Calculated properties

Task: estimate the hybrid DFT (HSE06) result for In3Al3Sb2As4 [P3m1] (-3% biaxial strain in the (11-20) plane, other dimensions held).
Answer: calculated Eg^dir 1.104 eV, strain energy Es 23.98 meV per atom and average in-plane stress (σxx + σyy)/2 (tensile > 0) -4.897 GPa

Q: What does DFT-PBEsol give for MgZr3 [Pmmn]?
A: The mean atomic volume is 22 Å3/atom.

Q: What does DFT (r2SCAN) give for HfNbMo₆ [P4/mmm]?
A: The D_calc is 10.74 g/cm³, the mean NN distance is 2.763 Å, the unit-cell edge length a is 4.526 Å, the lattice parameter c is 6.395 Å and the mean distance between the hafnium site and the 8 closest atoms is 2.786 Å.

Task: estimate the rev-vdW-DF2+SOC result for Ge₂MnTe₄ [C2/m].
Answer: N(E) within ~0.4 eV of EF 0.457 states/eV per atom, largest on-site spin moment 3.628 μB and max. abs. orbital moment on a single atom 0.058 μB

Task: estimate the PET-OMAD-S (machine-learned potential) result for ZnAl₂SnN₄ [I4̄].
Answer: lowest ω_opt(Γ) (< 0 if imaginary) 160.8 cm-1

Q: What does PET-OMat-S (machine-learned potential) give for Sc₂MoZn₅ [I4mm]?
A: The lowest ω_opt(Γ) (< 0 if imaginary) is 53.02 cm-1.

Q: What does hybrid DFT (HSE06) give for V₃Al [P4/mmm]?
A: The mean atomic volume is 14 Å3/atom.

Task: estimate the optPBE-vdW result for La₃In₂Al [P3̄m1].
Answer: mean atomic volume 30 Å3/atom

Task: estimate the MACE-MPA-0 (machine-learned potential) result for CdHgZn₂S₄ [R3m] (-1.5% uniaxial strain parallel to [112̄0]).
Answer: mean atomic volume 23 Å3/atom

Q: What does SCAN+rVV10 give for MnRuNiAl [F4̄3m] (+0.75% uniaxial strain parallel to [001])?
A: The magnetic moment is 1.0 μB per atom.

Task: estimate the DFT (r2SCAN) result for Sn₂PbSiO₈ [Cmm2].
Answer: D_calc 7.327 g/cm³, mean NN distance 1.912 Å, unit-cell edge length a 6.582 Å, b lattice parameter 6.622 Å, lattice parameter c 6.247 Å and mean distance between the lead site and the 6 closest atoms 2.141 Å

Q: What does BEEF-vdW give for Pb3SnSe4 [R-3m] (remark: without LO-TO splitting)?
A: The highest phonon wavenumber at q = 0 (without LO–TO splitting) is 146 cm-1.